First-principles data

When HoNiBi [F-43m] is calculated with r2SCAN, the averaged Ho self-IFC is 131 N/m, the averaged Ni self-IFC is 86 N/m and the averaged Bi self-IFC is 140 N/m.